DFT results

formula, symmetry, case, method, calculated band gap [eV]
tetragonal AuCl, "I41/amd, no. 141", "+3% (001) biaxial strain, out-of-plane dimension fixed", PBEsol, 1.85
monoclinic ordered InSe0.25S0.75, "Cm, no. 8", -, HSE06+D3(BJ), 1.49